Computed values

| compound | symmetry | case | theory | remark | result |
|---|---|---|---|---|---|
| Zn3CdO4 | Amm2 | ε_biax = +3% in the (001) plane | DFT-PBE | without LO-TO splitting | ω_max(Γ) 500 1/cm |
| VPtSSe3 | Pm | - | r2SCAN+rVV10 | doubtful | D(E) averaged from about 0.2 eV below to about 0.2 eV above EF 0.101 states/eV per atom; near-EF spin polarization 25.69 % |
| WMoSiN | Pmm2 | +2% uniaxial strain along [010] | PET-MAD-S 1.6 (machine-learned potential) | - | cell volume per atom 12.9 Å³ per atom |
| Ta2Zn4O9 | P-3c1 | ε_biax = -1.5% in the (0001) plane | DFT (LDA) | - | average electron effective mass 0.57 m_0 |
| AsNbO4 | Cmmm | - | DFT-PBEsol | - | bulk modulus 165 GPa |
| GaSe (gallium monoselenide) | - | two-dimensional structure | PBE+D4 | - | lowest zone-center optical phonon frequency (negative if imaginary) 49.61 1/cm |
| Ga4S3Te3 | Immm | - | DFT-PBE | - | formation energy per atom -0.14 eV per atom |
| Sc2O3 (scandium sesquioxide) | C2/m | uniaxial [001] strain of -1.2% | rigid-ion Morse (force field) | - | strain energy Es 1.394 meV per atom; σ (uniaxial, tension positive) -3.043 GPa |